Simulation summary

Cu8Al7RhO16 in R-3m, (01-15) surface by r2SCAN meta-GGA (remark: may be polar) => specific surface energy 1.58 J/m²
TaNi2 in I4/mmm by r2SCAN meta-GGA => bulk elastic modulus 235 GPa
CaCuIn2(170) surface in Cmcm, #63 by r2SCAN meta-GGA => specific surface energy 0.78 J/m²
TiZn2Ge in P4/mmm, #123 by r2SCAN meta-GGA => bulk elastic modulus 118 GPa
SrSc7Hf16N16 in Fmmm by r2SCAN meta-GGA => modulus of elasticity in shear 103 GPa, elastic modulus 256 GPa
Hf4InN in P2/m by DFT (PBEsol) => modulus of elasticity in shear 66 GPa, elastic modulus 170 GPa
Cd2Si2AsP3 in P-4, #81 by r2SCAN+rVV10 => mass density 4.30 g/cc, energy relative to the most stable decomposition products 5 meV atom⁻¹, cohesive energy 3.50 eV per atom
Ca4N2S in Pnma, (001) surface by HSE06, as a correction to r2SCAN+rVV10 => ionisation potential at the HSE06 level 2.85 eV, EA (HSE06, most stable surface) -0.16 eV